Simulation summary

Crystal	Method	Nearest-neighbor Rh-Rh distance (shortest) [Å]
[1-10] asymmetric tilt boundary Σ9(771)/(-5-57) of fcc Rh	DFT (r2SCAN)	2.37